Simulation summary

Task: estimate the GGA-PBEsol result for Ni2SiO4 (Fd-3m) (no spin).
Answer: total energy relative to the FM-initialised calculation 684.5 meV per Ni atom